BEEF-vdW run on SnHgCa (space group P6_3mc), (10-10) slab, 8.3 Å film (remark: doubtful: it includes the strain energy of another functional's geometry) finished: surface energy = 0.7 J/m²